First-principles data

| Formula | System | Theory | Remark | Stable charge state at the a-Si$_3$N$_4$ VBM [e] | Stable charge state at the CBM of amorphous Si$_3$N$_4$ [e] |
|---|---|---|---|---|---|
| Si dangling bond (backed by two N and one O) with added S near the interface of SiO2 on Si3N4 | distance from interface 2 into the amorphous Si$_3$N$_4$: 0.7 Å | TASK | one site in one model; shallow levels aren't counted; a lower structure may be missing | 0.00 | -1 |